crystal; space group; functional; shear modulus [GPa]; Young's modulus [GPa]
KTm2Cu3Se5; Cmcm, No. 63; r2SCAN+rVV10; 33; 84
Ba4Zr3O10; I4/mmm; DFT-r2SCAN; 77; 195
RbBS2; R-3c; DFT-r2SCAN; 6; 15
Sc5Ni2Bi; I4/mcm, No. 140; DFT-r2SCAN; 16; 44
C15 TiCo2; Fd-3m, No. 227; DFT-r2SCAN; 80; 208
TiCoPt; Pmmn, No. 59; DFT-r2SCAN; 53; 144
ThRuSi2; P21/m, No. 11; DFT-r2SCAN; 78; 201
SrCaFe4O7; Cc, No. 9; r2SCAN+U; 37; 99
stannite Ag2CdGeSe4; -; r2SCAN+rVV10; 12; 34
half-Heusler LiMgP; F-43m, No. 216; DFT-r2SCAN; 47; 110
Sc3HgN; Pm-3m; DFT-r2SCAN; 95; 225
YSc2Al; P4/mmm, No. 123; DFT-r2SCAN; 41; 100
TlMnF4; C2/c; r2SCAN+U; 16; 42
AlCr2S4; Fd-3m, No. 227; DFT-r2SCAN; 37; 97
NbCo2B4; Immm, No. 71; DFT-r2SCAN; 210; 512
Cr2Ir2C; R-3m; DFT-r2SCAN; 189; 466